According to HSE06, a (1 1 0) slab of SrScCuTe$_3$ (Cmcm, no. 63) (film thickness 4.0 Å) has a calculated smallest valence-to-conduction band gap at the same k-point of 1.681 eV.
At the r2SCAN+SOC level, a neutral Ca interstitial (Ca$_{i}$) in Ca$_2$Rh$_3$AlSi$_4$ (P$\bar{4}$m2, no. 115) (30 atoms per supercell) shows a density of states within about 0.4 eV of the Fermi energy of 0.410 states/eV per atom.
According to PBEsol, Mn$_2$Ge (P6$_3$/mmc, no. 194) has a volume per atom of 12 Å3/atom.
According to HSE06, a (1 0 0) slab of Ag$_8$Al (I4/mmm, no. 139) (film thickness 12.8 Å) (remark: doubtful: it includes the strain energy of another functional's geometry) has a specific surface energy of 0.9 J/m2.